First-principles data

Within rev-vdW-DF2, SiH2Cl2* dissociation to SiHCl2* + H* on the Co/Si termination of CoSi(100), EtCp-precovered at 1.9 nm⁻² (cell cross-section 1.56 nm^2) is found to have a Si-H separation at the saddle point for the dissociating bond of 2.59 angstrom, an imaginary frequency of the transition state (magnitude, rigid slab) of 477 cm⁻¹, a q_Bader(ads) at the TS of -0.45 e and a zero-point energy correction to the forward activation energy of -0.06 eV.